First-principles data

Calculations on the (21-30) face of Lu2In [#194] with r2SCAN+rVV10 yield an E_surf of 1.30 J/m2. With r2SCAN, we obtain for Tm2TiO5 [Cmcm] (remark: 4f moments left out) a magnetization M of 0.00 μ_B/atom.